Task: estimate the r2SCAN result for BaCu2 (P6/mmm, #191) (spin-orbit: if heavy).
Answer: phonon-limited resistivity at 300 K along the best direction in r2SCAN, with any correction for spin-orbit coupling 15.08 μΩ cm, ratio of the highest to the lowest resistivity by direction in r2SCAN, with any correction for spin-orbit coupling 1.37, phonon-limited resistivity at 77 K by Ziman's formula in r2SCAN, with any correction for spin-orbit coupling 3.38 μΩ cm, rise of the phonon-limited resistivity with temperature at 300 K in r2SCAN, with any correction for spin-orbit coupling 0.345 % per K, Drude lifetime of the electrons at 300 K in r2SCAN, with any correction for spin-orbit coupling 17.3 fs and plasma energy in r2SCAN, with any correction for spin-orbit coupling 4.13 eV

Task: estimate the r2SCAN result for KBa3Ti2Nb2O12 (P-4m2, #115).
Answer: energy of formation -3.19 eV per atom

Experimentally, SiO2 (phase not stated) has a static permittivity of 4 (298 K).
Task: estimate the r2SCAN result for SiO2 (silica) (Pna21, #33).
Answer: static permittivity 3.8

Task: estimate the r2SCAN result for FeCo3Ni4 (I4/mmm).
Answer: density 9.04 g/cm³, energy above competing phases 15 meV/atom, cohesive energy 4.72 eV/atom and states at Fermi level 0.46 per eV per atom